First-principles data

When a surface Zn atom (bonded to 3 O, and to Cl of the adsorbate; 1.4 Å below the adsorbate-free surface's top heavy atom) beside reacted Cl2 (split into Cl (on Zn) and Cl (on O and Zn)) on hydroxylated (0001) slab of wurtzite ZnO (bridging OH: 5.6 nm⁻²) (coverage 0.92 per nm²) is calculated with HSE06 ΔSCF on r2SCAN+rVV10 geometries (remark: its lab check passed, but had no case like this; the slab has an unscreened polarization field; the slab's own field lowers the top's lines by roughly 0.2 eV against the substrate's; other products may be lower), the XPS chemical shift of Zn 2p3/2 from the substrate component is 0.48 eV.